Q: What does MS-PBEl give for Ru [Fm-3m]?
A: The DOS within ~0.2 eV of E_F is 1.018 states/eV per atom and the avg. Fermi velocity v_F is 6.972 10⁵ m/s.

Q: What does AM05 give for CsCl-type LaIn [Pm-3m]?
A: The DOS within ~0.2 eV of E_F is 0.566 states/eV per atom and the avg. Fermi velocity v_F is 3.298 10⁵ m/s.

Q: What does GGA-PBEsol give for La5OsSe4 [I4/m]?
A: The DOS within ~0.2 eV of E_F is 0.937 states/eV per atom.

Q: What does optB88-vdW give for Sn₂Se₃Te [R3m]?
A: The DOS within ~0.2 eV of E_F is 0.732 states/eV per atom.

Task: estimate the LDA result for AgCaAs [P6̄m2].
Answer: DOS within ~0.2 eV of E_F 0.277 states/eV per atom, avg. Fermi velocity v_F 4.248 10⁵ m/s, Voigt–Reuss–Hill shear modulus 29.46 GPa, polycrystalline Young's modulus (Hill) 76.97 GPa, C11 149.5 GPa and C12 86.88 GPa

Task: estimate the GGA-PBEsol result for AlIr₆Zr [P4/mmm] (+1% strain applied along the [001] axis).
Answer: DOS within ~0.2 eV of E_F 0.862 states/eV per atom, E_strain 1.114 meV atom⁻¹ and σ_uniaxial (tensile > 0) 2.095 GPa

Task: estimate the r²SCAN result for In₂Au₅Cu [Pmm2].
Answer: DOS within ~0.2 eV of E_F 0.309 states/eV per atom

Q: What does GGA-PBEsol give for Pt₂PuSi₂ [P4/nmm] (remark: not the ground state)?
A: The DOS within ~0.2 eV of E_F is 2.207 states/eV per atom, the spin polarization near the Fermi level is 76.67 % and the largest single-site spin moment (m_max) is 4.937 μ_B.

Task: estimate the GGA-PBEsol result for ZnRu₄Hf₃ [R3̄m].
Answer: DOS within ~0.2 eV of E_F 0.496 states/eV per atom

Task: estimate the GGA-PBEsol result for Ni5Cu2 [Immm].
Answer: DOS within ~0.2 eV of E_F 1.464 states/eV per atom, spin polarization near the Fermi level -73.04 % and largest single-site spin moment (m_max) 0.562 μ_B

Q: What does optB88-vdW give for Au3PS4 [I-42m]?
A: The DOS within ~0.2 eV of E_F is 0.076 states/eV per atom.

Task: estimate the r²SCAN result for Hf2Rh3 [I4/mmm].
Answer: DOS within ~0.2 eV of E_F 0.561 states/eV per atom